EAM (force field) gives WPt3 in #221 a mean atomic volume of 15.9 Å³ per atom. r²SCAN+D3(BJ) gives B3Sb2P in #36 a frequency of the highest optical mode at Γ in the computed cell of 753.5 cm-1 and an enthalpy of mixing ΔH_mix from the P63mc end members BP and BSb of 42.84 meV/atom. HISS+SOC gives Mg3Y2Zr in P4/mmm a mean density of states in a window of roughly ±0.2 eV centred on EF of 0.483 states/eV per atom. MACE-MPA-0 (machine-learned potential) predicts that CdCuOS in #129 has a polycrystalline shear modulus in the Voigt-Reuss-Hill approximation of 21.22 GPa, a VRH Young's modulus of 56.12 GPa, a C11 of 171.0 GPa, a C12 of 84.33 GPa, a C13 of 19.96 GPa and a C33 of 38.03 GPa.